Simulation summary

HISS gives CaGe2S3 (P-3m1) an elastic Debye temperature θ_D of 427.2 K.